- CeNaRbF<sub>6</sub> (P-31c): r²SCAN shifted to the HSE06 gap onset of direct absorption at 1 per μm 5.80 eV, theoretical onset above band gap 0.28 eV, onset of direct absorption at 10 per μm 6.04 eV, direct absorption at 589 nm 0.00 per μm, efficiency of an ideal solar cell 0.5 μm thick by direct absorption 0.0 %